orthorhombic HfAu₃ (space group Pmmn), in the setting with a < b / HSE06 (remark: not checked against measurements) / spin-summed Fermi surface area: 20.9 Å⁻² / ⟨v_F⟩: 7.55 ×10⁵ m/s / density of states at the Fermi level: 0.325 states/(eV atom)
hexagonal ZrPtGa (space group P6̄2m) / r²SCAN + SOC (remark: not checked against measurements; the lattice has imaginary phonons at 295 K in one or more functionals) / spin-summed Fermi surface area: 11.0 Å⁻² / ⟨v_F⟩: 5.70 ×10⁵ m/s / density of states at the Fermi level: 0.213 states/(eV atom)